{"formula": "FeRbCl3", "sg": "C2/c", "xc": "r2SCAN+U", "calculated bandgap energy [eV]": 2.8}
{"formula": "L10 NiZn", "sg": "P4/mmm", "xc": "PBE", "net magnetic moment μ [Bohr magnetons per atom]": 0.0}
{"formula": "RaB3O5Cl", "sg": "P-42_1m", "xc": "r2SCAN", "net magnetic moment μ [Bohr magnetons per atom]": 0.0}
{"formula": "BaHfF6 (barium hexafluorohafnate)", "sg": "Cmme", "xc": "r2SCAN", "V/N [A^3/atom]": 15}